{"compound": "Al2Ga2SbAs3", "space_group": "Cmm2", "method": "r²SCAN", "density [g/cm^3]": 4.602, "average nearest-neighbor distance ⟨dNN⟩ [Å]": 2.493, "a [Å]": 8.197, "lattice parameter b [Å]": 8.207, "c-axis lattice parameter [Å]": 5.791, "average distance d_avg from Al to the 4 nearest atoms [Å]": 2.510}
{"compound": "Nb3C2N", "space_group": "P6_322", "method": "PBEsol", "density [g/cm^3]": 8.141, "average nearest-neighbor distance ⟨dNN⟩ [Å]": 2.211, "a [Å]": 5.272, "c-axis lattice parameter [Å]": 5.369, "average distance d_avg from N to the 6 nearest atoms [Å]": 2.211, "average distance d_avg from C to the 6 nearest atoms [Å]": 2.211}
{"compound": "Hf4Sn2SiGeO16", "space_group": "Pmmm", "method": "PBE", "density [g/cm^3]": 7.726, "average nearest-neighbor distance ⟨dNN⟩ [Å]": 1.960, "a [Å]": 6.253, "lattice parameter b [Å]": 6.693, "c-axis lattice parameter [Å]": 6.717, "average distance d_avg from Si to the 6 nearest atoms [Å]": 1.873}
{"compound": "Na2In3Sn2Pb", "space_group": "Pmmm", "method": "PBE", "density [g/cm^3]": 6.373, "average nearest-neighbor distance ⟨dNN⟩ [Å]": 3.344, "a [Å]": 4.690, "lattice parameter b [Å]": 4.814, "c-axis lattice parameter [Å]": 9.637, "average distance d_avg from Pb to the 12 nearest atoms [Å]": 3.392}
{"compound": "CdBiS2I", "space_group": "C2/m", "method": "r²SCAN", "density [g/cm^3]": 6.181, "average nearest-neighbor distance ⟨dNN⟩ [Å]": 2.682, "a [Å]": 13.44, "lattice parameter b [Å]": 4.112, "c-axis lattice parameter [Å]": 9.977, "cell angle beta (conventional cell) [degrees]": 92.84}
{"compound": "NbWS2Se2", "space_group": "Cm", "method": "PBE+D3(BJ)", "density [g/cm^3]": 7.163, "average nearest-neighbor distance ⟨dNN⟩ [Å]": 2.459, "a [Å]": 25.23, "lattice parameter b [Å]": 3.295, "c-axis lattice parameter [Å]": 5.705, "cell angle beta (conventional cell) [degrees]": 102.9}
{"compound": "tetragonal CsAuI3 perovskite", "space_group": "I4/mmm", "method": "PBEsol", "density [g/cm^3]": 5.937, "average nearest-neighbor distance ⟨dNN⟩ [Å]": 2.959, "a [Å]": 8.162, "c-axis lattice parameter [Å]": 11.93, "average nearest-neighbor distance for iodine atoms [Å]": 2.678, "experiment": "a = 8.284, c = 12.092 Å (tetragonal distorted perovskite, powder X-ray diffraction)"}
{"compound": "Ca2Si2AsP2Br3", "space_group": "Cm", "method": "PBEsol", "density [g/cm^3]": 3.317, "average nearest-neighbor distance ⟨dNN⟩ [Å]": 2.484, "a [Å]": 18.09, "lattice parameter b [Å]": 4.029, "c-axis lattice parameter [Å]": 7.086, "cell angle beta (conventional cell) [degrees]": 96.23}